We ran LDA on Se (selenium) [No. 55] (pressurized to 1 GPa) (remark: doubtful: it includes the strain energy of another functional's geometry) and found that its enthalpy difference with respect to the C2/m structure is 37.57 meV per atom.
When InS (indium monosulfide) [No. 187] (pressurized to 1.5 GPa) is calculated with r2SCAN+rVV10 (remark: doubtful: it includes the strain energy of another functional's geometry), the enthalpy difference with respect to the C2/m structure is 23.92 meV per atom.
We ran PBEsol on sapphire (alumina) (pressurized to 7.5 GPa) and found that its enthalpy difference with respect to the C2/m structure is -77.10 meV per atom.
When CrBr2 (chromium(II) bromide) [No. 164] (pressurized to 3 GPa) is calculated with PBE (remark: doubtful: it includes the strain energy of another functional's geometry), the enthalpy difference with respect to the C2/m structure is 14.83 meV per atom.